Calculated properties

Within PBEsol, a (11-20) slab of MoOs (No. 187) (9.6 Å thick film) is found to have a near-Fermi-level density of states (DOS, window half-width ≈ 0.2 eV) of 0.797 states/eV per atom.